Computed values

crystal, case, functional, Bader net atomic charge of the reacting W at the saddle point [e], Bader net atomic charge of the reacting N at the saddle point [e], Bader net atomic charge of the reacting Hf at the saddle point [e], Bader net atomic charge of the reacting C at the saddle point [e]
clean tungsten (110) surface, "reaction [C2H6N]* + HfCp2Me2 → Me* + [C2H6N]Hf(C5H5)2Me (HfCp2Me2 = bis(cyclopentadienyl)dimethylhafnium) at a full inhibitor layer of bis(dimethylamino)dimethylsilane (bound by SiMe2(NMe2)2 → SiC4H12N* + C2H6N*; 1.3 per nm²), 1.48 nm² of surface per supercell", r2SCAN+rVV10, 0.24, -1.15, 2.12, -0.48